Calculated properties

r²SCAN's bands fitted to HSE06's (with spin-orbit coupling) gives Ag2ZnGeTe4 [I-4] (temperature: 600, bands: hse06, carriers: electrons, doping: 19) a band gap of the bands used, in HSE06 with spin-orbit coupling of 0.72 eV.
r²SCAN's bands fitted to HSE06's (with spin-orbit coupling) predicts that LaCo4Sn3Sb9 [R3] (temperature: 300, bands: hse06, carriers: electrons, doping: 19) has a band gap of the bands used, in HSE06 with spin-orbit coupling of 0.39 eV.
r²SCAN's bands fitted to HSE06's (with spin-orbit coupling) predicts that CaCd2Sb2 [P-3m1] (temperature: 600, bands: hse06, carriers: holes, doping: 19) has a band gap of the bands used, in HSE06 with spin-orbit coupling of 0.56 eV.
r²SCAN's bands fitted to HSE06's (with spin-orbit coupling) predicts that Ca3Al2As4 [C2/c] has a band gap of the bands used, in HSE06 with spin-orbit coupling of 1.70 eV.
r²SCAN's bands fitted to HSE06's (with spin-orbit coupling) gives Y3Au3BiSb3 [R3c] (temperature: 300, bands: hse06, carriers: holes, doping: 19) a band gap of the bands used, in HSE06 with spin-orbit coupling of 0.75 eV.
r²SCAN's bands fitted to HSE06's (with spin-orbit coupling) gives MgTe9 [C2] (temperature: 600, bands: hse06, carriers: holes, doping: 19) a band gap of the bands used, in HSE06 with spin-orbit coupling of 0.74 eV.
r²SCAN's bands fitted to HSE06's (with spin-orbit coupling) predicts that Sn2SeS [Pmn21] (temperature: 900, bands: hse06, carriers: holes, doping: 19) has a band gap of the bands used, in HSE06 with spin-orbit coupling of 1.14 eV.
r²SCAN's bands fitted to HSE06's (with spin-orbit coupling) gives KPb4LaSe6 [I41/amd] (temperature: 600, bands: hse06, carriers: holes, doping: 19) a band gap of the bands used, in HSE06 with spin-orbit coupling of 0.92 eV.
r²SCAN's bands fitted to HSE06's (with spin-orbit coupling) predicts that orthorhombic SiAs2 [Pbam] has a band gap of the bands used, in HSE06 with spin-orbit coupling of 1.50 eV.
r²SCAN's bands fitted to HSE06's (with spin-orbit coupling) predicts that KBiTi2O6 [I4mm] (temperature: 300, bands: hse06, carriers: holes, doping: 19) has a band gap of the bands used, in HSE06 with spin-orbit coupling of 3.72 eV.
r²SCAN's bands fitted to HSE06's (with spin-orbit coupling) predicts that Cu2CdSiTe2S2 [C2] has a band gap of the bands used, in HSE06 with spin-orbit coupling of 1.55 eV.
r²SCAN's bands fitted to HSE06's (with spin-orbit coupling) gives PbSn2TeSe2 [Pnma] (temperature: 600, bands: hse06, carriers: electrons, doping: 19) a band gap of the bands used, in HSE06 with spin-orbit coupling of 0.62 eV.